DFT results

compound, space group, case, method, remark, result, measured
BaSI, C2/m, -, r2SCAN+rVV10, -, modulus of rigidity (G) 11 GPa; Young's modulus (Y) 28 GPa, -
CsMo₆Te₇, R-3, -, r2SCAN, -, theoretical density 6.57 g/cc; decomposition energy ΔE_d (compound minus competing phases) -1 meV atom⁻¹; atomisation energy per atom 4.07 eV atom⁻¹; electronic DOS g(E_F) 0.31 per eV per atom, -
TiTaAlC, P-3m1, -, r2SCAN, -, modulus of rigidity (G) 128 GPa; Young's modulus (Y) 309 GPa, -
SrCaGe, Pnma, (100) surface plane, r2SCAN, -, valence band maximum below the vacuum level 2.24 eV, -
Ruddlesden–Popper Sr₃V₂O₇, -, -, HSE06, -, calculated band gap E_g 2.46 eV, -
wurtzite-kesterite Cu₂ZnSiS₄, -, -, r2SCAN, -, heat of formation -0.68 eV atom⁻¹, -
Pr₄CoSn₈, Pmm2, (001) surface plane, r2SCAN, -, surface formation energy 0.90 J m-2, -
orthoferrite TmFeO₃, -, -, r2SCAN+U, 4f moments left out, site magnetic moment (max.) 3.93 μ_B; magnetic polarization J 0.00 T; energy of the lowest non-ferromagnetic order relative to the ferromagnetic state -202 meV per magnetic atom, "saturation magnetisation 0.0141 T (orthoferrite, weak net moment of canted antiferromagnet)"
ScGeSe₃, Cmc2₁, -, HSE06+D3, -, calculated band gap E_g 0.00 eV, -
CdIn4Sb4S, R3m, -, r2SCAN, -, heat of formation -0.32 eV atom⁻¹, -
TiNb2C2, C2/c, -, r2SCAN+DMFT at 600 K with a fixed double counting, -, magnetic-ion PDOS normalized to the total DOS at the poorer DMFT gap edge (0 when the gap is absent or determined by a wide band) 0.00 %, -
half-Heusler YNiBi, F-43m, -, r2SCAN+rVV10, -, magnetization M 0.00 Bohr magnetons per atom, -
scheelite-type ZrSiO₄, -, -, the RPA on formation and cohesion (on r2SCAN's orbitals), from hcp Zr, compound formation energy from RPA total energies -3.35 eV atom⁻¹, "ZrSiO4 (zircon, I41/amd): formation enthalpy -2033.4 kJ/mol"
Fe₂TiO₄, C2/c, -, r2SCAN+U, -, heat of formation -2.24 eV atom⁻¹, "Fe2TiO4 (ulvospinel, Fd-3m): formation enthalpy -2.2039 eV/atom (298 K)"
Li₄CdO₃, Imm2, -, r2SCAN, -, magnetization M 0.00 Bohr magnetons per atom, -
Sr2CuZn3, Imm2, -, r2SCAN, -, magnetization M 0.00 Bohr magnetons per atom, -
Sc₂Mn₃Ir, C2/m, -, r2SCAN, -, average volume per atom 16.3 Å^3/atom, -
orthorhombic Ti₃Sn, -, -, r2SCAN, -, modulus of rigidity (G) 50 GPa; Young's modulus (Y) 131 GPa, -
Ni₅O₄(AsO₄)₂, C2/m, -, "r2SCAN+DMFT at 600 K, paramagnetic", -, "largest DMFT instantaneous local moment m_inst along the spin quantisation axis 1.61 μ_B; maximum persistent local moment μ_loc (one Cartesian component, paramagnetic DMFT) 1.41 μ_B; E_g (DMFT, paramagnetic) 0.0 eV", -
Ba₄AlSbO₈, Cmmm, -, r2SCAN, -, K_0 104 GPa, -
ThSn, Fm-3m, -, r2SCAN, -, theoretical density 8.79 g/cc; atomisation energy per atom 5.23 eV atom⁻¹; electronic DOS g(E_F) 0.27 per eV per atom, -
Nb₅Cu₄Si₄, I4/m, (110) surface plane, r2SCAN, -, electron work function 4.22 eV, -
Rb₆MgBr₈, Fm-3m, (511) surface plane, r2SCAN, -, surface formation energy 0.17 J m-2, -
chalcopyrite BeSnAs₂, I-42d, -, r2SCAN, -, average volume per atom 22.3 Å^3/atom, -
Mg₄MnB₁₀, P6/mmm, -, r2SCAN, -, K_0 160 GPa, -
InAsO₃, Pnma, (001) surface plane, r2SCAN, -, surface formation energy 0.32 J m-2, -
AgMgF₃, Imma, -, r2SCAN, -, calculated band gap E_g 2.74 eV, -
Cd₂Ge₂As₃P, C2, -, r2SCAN, -, magnetization M 0.00 Bohr magnetons per atom, -
Zr₅Sn₃S, P6₃/mcm, -, r2SCAN, -, magnetization M 0.00 Bohr magnetons per atom, -
CuAu₂NbTe₄, P-42m, -, r2SCAN+rVV10, -, K_0 36 GPa, -
SrAuIn₃, I4mm, -, r2SCAN, -, modulus of rigidity (G) 21 GPa; Young's modulus (Y) 57 GPa, -
HfZrSeS₅, Pm, -, r2SCAN+rVV10, -, O₂ uptake by weight in the first reaction step 1.6 %, -